Q: What does r2SCAN+U give for RbCeSn2Cl8 (C2/m)?
A: The calculated minimum direct energy gap is 2.12 eV and the calculated fundamental gap including spin–orbit effects is 2.04 eV.

Task: estimate the DFT (r2SCAN) result for Y2GaSi3 (#44).
Answer: real permittivity ε′ at 633 nm -2.2 and optical dielectric constant (imaginary part, 633 nm) 21